Compound, Case, Functional, Remark, Net Nb growth per cycle (100 °C) [atoms/nm²], Net Si growth per cycle (100 °C) [atoms/nm²]
three-step thermal NbSi2 ALD on Si-terminated NbSi2(10-12) (pulse sequence Nb(N(CH3)2)5 → Si2Cl6 → H2), "doses: 10 Pa for 2 s then 100 Pa for 10 s then 100 Pa for 10 s, with 5 s purges", a mean-field microkinetic model on rev-vdW-DF2 (worse than guessing on published processes), "this model missed its lab check; growth from the precursor alone may be false; the model has no sink for the precursor's carbon, so any that stays limits growth; some by-products' volatility is assumed; saturation is unsure, as dense layers rebuild the surface; no growth of NbSi2, with solid C favoured; that may be false, as this functional puts deposition too far uphill", 0.00, 0.00